DFT results

compound, space group, case, theory, remark, result
"InGaZnO4 (amorphous, quench rate = 3 K/ps)", -, "In atom (bonded to 6 O; 3.32 Å from the defect) at an O vacancy holding one H (charge +1; as H on metal; the missing O was bonded to 3 In and 1 Zn; nearest metals Zn at 2.0 Å, In at 2.0 Å, In at 2.7 Å, In at 3.1 Å and Ga at 3.3 Å)", r²SCAN, "such values missed their lab check, which had only other elements; a learned potential made the glass", nuclear quadrupole interaction constant C_Q(¹¹⁵In) -199 MHz; η_Q 0.34
"SiMe3F adsorbed on hydroxylated α-Al2O3(0001), with 15.3 bridging OH per nm²", -, "non-dissociative adsorption, θ = 0.73 nm⁻²", ωB97M-V//r²SCAN+rVV10, not checked against measurements, adsorption energy E_ads (negative = exothermic) -0.53 eV
the reaction Mo((CH3)3CN)2(CH3)Cl* + H* → Mo((CH3)3CN)2Cl* + CH4* on Mo(110), -, -, rev-vdW-DF2, this method puts whole depositions too far uphill; a ligand is bound by another atom than usual, reaction energy with each species adsorbed separately 0.52 eV
surface-hydroxylated m-HfO2(-111) (2.3 OH_t and 2.3 OH_br per nm²), -, "surface Hf atom (bonded to 6 O; 2.1 Å below the adsorbate-free surface's top heavy atom) beside the adsorbed product of the step O-H* + (O)2Hf(NMe2)2* → (O)3Hf(NMe2)* + HNMe2 (earlier: Hf(NMe2)4 binds at O-H and loses NMe2 as HNMe2, then the grafted group loses NMe2 as HNMe2 to another O-H), surface coverage 0.76 nm⁻²", r²SCAN ΔSCF on r²SCAN+rVV10 geometries, "its lab check passed, but had no case like this; the product may have lower forms; less sure for a transition metal in a compound", ΔE_B(Hf 4f7/2) relative to the substrate line -0.03 eV; initial-state component of the Hf 4f7/2 binding energy shift with respect to the substrate line -0.13 eV; final-state contribution to the Hf 4f7/2 core-level shift relative to the substrate peak 0.10 eV
α-cristobalite SiO2(101) with 4.9 Si-CH3 per nm², -, "etch step (*O)3Si(CH3) + HCl(g) → (*O)3SiCl + CH4(g) (HCl replacing CH3), computational cell spanning 1.63 nm² in the surface plane", r²SCAN+rVV10, charges from the smooth valence density, QTAIM charge of the reacting Si atom in the transition state 3.16 e; QTAIM charge of the reacting C atom in the transition state -0.53 e; QTAIM charge of the reacting Cl atom in the transition state -0.70 e; QTAIM charge of the reacting H atom in the transition state 0.11 e
diamond cubic Si, Fd-3m, "N on Si's site next to a vacancy of Si, net spin 1 μB at charge 0 and 0 μB at charge -1", DD-r²SCAN, the spin is unsure; a lower electronic state was found; such values missed their lab check, emission bandwidth at 0 K for hole capture by a center of charge -1 0.09 eV
the reaction Ni(iPr-amd)* → Ni* + iPr-amd* on Ni-terminated δ-Ni2Si(100) (axes b < a < c), -, "iPr-amd: N,N'-diisopropylacetamidinate", harmonic transition-state theory on r²SCAN+rVV10//rev-vdW-DF2, the same calculation in rev-vdW-DF2 missed its lab check on barriers, "log10(k_1/s⁻¹), forward step, T = 200 °C 6.7; log10(k_1/s⁻¹), forward step, T = 300 °C 7.8; log10(k_1/s⁻¹), forward step, T = 400 °C 8.6; log10 of the reverse reaction rate per site in s⁻¹ at unit coverages and 300 °C 9.3"
reaction Me-amd* → CH3NC(CH3)NCH2* + H* on Ru(10-15), -, "Me-amd: N,N'-dimethylacetamidinate", harmonic transition-state theory on r²SCAN+rVV10//rev-vdW-DF2, the same calculation in rev-vdW-DF2 missed its lab check on barriers, "log10(k_1/s⁻¹), forward step, T = 200 °C 7.0; log10(k_1/s⁻¹), forward step, T = 300 °C 8.1; log10(k_1/s⁻¹), forward step, T = 400 °C 8.8; log10 of the reverse reaction rate per site in s⁻¹ at unit coverages and 300 °C 5.3"